First-principles data

Task: estimate the r2SCAN on HSE06 geometries result for Cr on Ti's site in rutile TiO2 (P42/mnm) (charge -1, spin 3/2, about D2h symmetry, nucleus: Ti with 6 O at 1.89 to 2.00 Å, 2.91 Å from the atom with the most spin, mean of 2 alike) (remark: not checked against measurements).
Answer: quadrupole coupling eQVzz/h of ⁴⁷Ti -17.4 MHz